DFT results

Pt5BaSi2 (Immm) was studied in r²SCAN, where its ω_p equals 3.91 eV, its square root of the mean-square Fermi velocity equals 5.32 ×10⁵ m/s, its ρλ equals 18.6 ×10⁻¹⁶ Ω m², its min. plasma freq. equals 2.86 eV, its largest intraband plasma frequency equals 4.89 eV and its ρλ along the most favorable axis equals 12.6 ×10⁻¹⁶ Ω m².

MoUC2 (Pnma) was studied in r²SCAN, where its ω_p equals 1.84 eV, its square root of the mean-square Fermi velocity equals 1.64 ×10⁵ m/s, its ρλ equals 25.4 ×10⁻¹⁶ Ω m², its min. plasma freq. equals 1.28 eV, its largest intraband plasma frequency equals 2.22 eV and its ρλ along the most favorable axis equals 17.2 ×10⁻¹⁶ Ω m².

Within r²SCAN, VTi8Ge2 (C2/m) is found to have an ω_p of 1.38 eV, a square root of the mean-square Fermi velocity of 1.24 ×10⁵ m/s, a ρλ of 34.2 ×10⁻¹⁶ Ω m², a min. plasma freq. of 1.23 eV, a largest intraband plasma frequency of 1.58 eV and a ρλ along the most favorable axis of 26.8 ×10⁻¹⁶ Ω m².

CuPt2Ba6Br3 (C2/m) was studied in r2SCAN+rVV10, where its ω_p equals 2.61 eV, its square root of the mean-square Fermi velocity equals 3.77 ×10⁵ m/s, its ρλ equals 28.1 ×10⁻¹⁶ Ω m², its min. plasma freq. equals 1.28 eV, its largest intraband plasma frequency equals 3.08 eV and its ρλ along the most favorable axis equals 20.3 ×10⁻¹⁶ Ω m².

Within r²SCAN, Y2Ag5Al5 (Pmmm) is found to have an ω_p of 4.68 eV, a square root of the mean-square Fermi velocity of 7.39 ×10⁵ m/s, a ρλ of 17.2 ×10⁻¹⁶ Ω m², a min. plasma freq. of 4.35 eV, a largest intraband plasma frequency of 5.06 eV and a ρλ along the most favorable axis of 15.7 ×10⁻¹⁶ Ω m².

Within r²SCAN, AuPt9Rh2 (P4/mmm) is found to have an ω_p of 6.07 eV, a square root of the mean-square Fermi velocity of 4.32 ×10⁵ m/s, a ρλ of 6.98 ×10⁻¹⁶ Ω m², a min. plasma freq. of 5.64 eV, a largest intraband plasma frequency of 6.27 eV and a ρλ along the most favorable axis of 6.58 ×10⁻¹⁶ Ω m².

Within r²SCAN, GaPt7Ge2 (I4/mmm) is found to have an ω_p of 4.06 eV, a square root of the mean-square Fermi velocity of 5.00 ×10⁵ m/s, a ρλ of 16.3 ×10⁻¹⁶ Ω m², a min. plasma freq. of 3.91 eV, a largest intraband plasma frequency of 4.33 eV and a ρλ along the most favorable axis of 13.6 ×10⁻¹⁶ Ω m².

Ga5InLa6 (Immm) was studied in r²SCAN, where its ω_p equals 3.19 eV, its square root of the mean-square Fermi velocity equals 5.03 ×10⁵ m/s, its ρλ equals 28.7 ×10⁻¹⁶ Ω m², its min. plasma freq. equals 3.11 eV, its largest intraband plasma frequency equals 3.28 eV and its ρλ along the most favorable axis equals 28.6 ×10⁻¹⁶ Ω m².

Within r²SCAN, Al6Pt5Ca3 (Pmmn) is found to have an ω_p of 3.93 eV, a square root of the mean-square Fermi velocity of 5.01 ×10⁵ m/s, a ρλ of 17.0 ×10⁻¹⁶ Ω m², a min. plasma freq. of 1.98 eV, a largest intraband plasma frequency of 5.31 eV and a ρλ along the most favorable axis of 9.89 ×10⁻¹⁶ Ω m².

V6O11F (C2) was studied in r2SCAN+U, where its ω_p equals 1.35 eV, its square root of the mean-square Fermi velocity equals 1.94 ×10⁵ m/s, its ρλ equals 55.6 ×10⁻¹⁶ Ω m², its min. plasma freq. equals 0.99 eV, its largest intraband plasma frequency equals 1.74 eV and its ρλ along the most favorable axis equals 35.4 ×10⁻¹⁶ Ω m².

ZrCr2Se4 (C2/m) was studied in r²SCAN, where its ω_p equals 2.47 eV, its square root of the mean-square Fermi velocity equals 3.85 ×10⁵ m/s, its ρλ equals 33.2 ×10⁻¹⁶ Ω m², its min. plasma freq. equals 1.18 eV, its largest intraband plasma frequency equals 3.25 eV and its ρλ along the most favorable axis equals 20.1 ×10⁻¹⁶ Ω m².

Within r²SCAN, Ga6Pt8Rh (R-3) is found to have an ω_p of 4.87 eV, a square root of the mean-square Fermi velocity of 5.72 ×10⁵ m/s, a ρλ of 15.5 ×10⁻¹⁶ Ω m², a min. plasma freq. of 4.78 eV, a largest intraband plasma frequency of 5.04 eV and a ρλ along the most favorable axis of 15.3 ×10⁻¹⁶ Ω m².

In4ZnAg15 (P4/mmm) was studied in r²SCAN, where its ω_p equals 7.63 eV, its square root of the mean-square Fermi velocity equals 11.8 ×10⁵ m/s, its ρλ equals 10.5 ×10⁻¹⁶ Ω m², its min. plasma freq. equals 7.17 eV, its largest intraband plasma frequency equals 7.84 eV and its ρλ along the most favorable axis equals 9.90 ×10⁻¹⁶ Ω m².

Within r2SCAN+rVV10, Ce3LiK4Se8 (R-3m) is found to have an ω_p of 0.10 eV, a square root of the mean-square Fermi velocity of 0.09 ×10⁵ m/s, a ρλ of 495 ×10⁻¹⁶ Ω m², a min. plasma freq. of 0.01 eV, a largest intraband plasma frequency of 0.13 eV and a ρλ along the most favorable axis of 333 ×10⁻¹⁶ Ω m².

Au2La6C (P21/c) was studied in r²SCAN, where its ω_p equals 1.93 eV, its square root of the mean-square Fermi velocity equals 2.31 ×10⁵ m/s, its ρλ equals 32.2 ×10⁻¹⁶ Ω m², its min. plasma freq. equals 1.76 eV, its largest intraband plasma frequency equals 2.05 eV and its ρλ along the most favorable axis equals 29.5 ×10⁻¹⁶ Ω m².

Within r²SCAN, Zr3BBi (Cmcm) is found to have an ω_p of 3.31 eV, a square root of the mean-square Fermi velocity of 4.19 ×10⁵ m/s, a ρλ of 19.5 ×10⁻¹⁶ Ω m², a min. plasma freq. of 2.90 eV, a largest intraband plasma frequency of 4.00 eV and a ρλ along the most favorable axis of 13.6 ×10⁻¹⁶ Ω m².